Ca₆Te₅ [C2/m]; r2SCAN+rVV10 and r2SCAN; wavenumber of the most intense infrared band 181 1/cm; band strength A of the most intense IR absorption 551 km/mol; ΣI_IR 2792 km/mol; highest polar longitudinal optical phonon frequency 211 1/cm